Computed values

compound, symmetry, system, method, "Q_Bader(Fe), site nearest the fault plane [e]", "distance between iron and its closest atom, for Fe on the site nearest the fault plane [Å]", iron Bader net charge away from the fault (bulk-like site) [e], nearest-neighbor distance of Fe far from the fault [Å], relaxation volume at a bulk-like site far from the fault plane [Å3]
InN, P63mc, "Fe on In's site at the I1 stacking fault on (0001), charge 0", r²SCAN, 1.53, 2.002, 1.54, 1.994, -8.5
IrAl, Pm-3m, "Fe on Al's site at the antiphase boundary on (110), with a shift of 1/2[1-11], after sliding sideways from the ideal structure", r²SCAN, 0.79, 2.553, 0.84, 2.603, 0.2